Simulation summary

Q: What does HSE06 give for CuCd2BSe4 in I-4?
A: The calculated energy gap is 1.6 eV.

Task: estimate the HSE06 result for In5As3Se3 in Cm.
Answer: calculated energy gap 1.0 eV